DFT results

According to HISS+SOC, the (100) surface of Cs5HBr4 (I4/mmm) (10.1 Å film) (remark: doubtful: it includes the strain energy of another functional's geometry) has a surface energy σ of 0.16 J/m2.